Crystal, Case, Method, Remark, Result
Ge (Fd-3m) doped with 0.463 at.% substitutional P (2.0×10²⁰ cm⁻³), "periodic array of neutral dopants, at the undoped r2SCAN lattice, no spin-orbit coupling, conduction band edge taken at L", LAK on r2SCAN geometries, the same calculation in HSE06 missed its lab check, rise of the absorption edge (undoped host with as many electrons in rigid bands) 0.170 eV; optical effective mass (undoped host with as many electrons in rigid bands) 0.152 m_e; unscreened plasma energy (undoped host with as many electrons in rigid bands) 1.36 eV
solid W(C3H6N2)(CO)5 (C3H6N2 has SMILES [C-]1=[NH+]CCN1), "molecular crystal, space group P-1, 2 formula units per primitive cell", rev-vdW-DF2, "this method missed its lab check on differences between like compounds; probably too high, as the crystal has no thermal expansion or disorder; a very soft mode may overstate the entropy and pressure", sublimation entropy at 298 K and 1 bar 238 J/(mol K)
(101)-oriented alpha-cristobalite SiO2 with a silanol number of 4.9 OH/nm2 (all single silanols), "reaction O-H* + SiH2I2 → O-SiHI2* + H2 (first ligand exchange), 1.63 nm² cell", transition-state theory on rev-vdW-DF2//r2SCAN+rVV10, r2SCAN+rVV10 missed its lab check on barriers, "log10 of the rate constant of crossing the barrier in s⁻¹ (from the adsorbed state, 300 °C) 0.1; log10 of the rate constant of crossing the barrier in s⁻¹ (from the adsorbed state, 400 °C) 1.8"
reaction Al(CH3)3* + RuF5* → Al(CH3)3F* + RuF4* on the Al-terminated RuAl(100) surface, -, optB88-vdW//rev-vdW-DF2, this method puts whole depositions too far uphill, reaction energy (each species adsorbed separately) -2.04 eV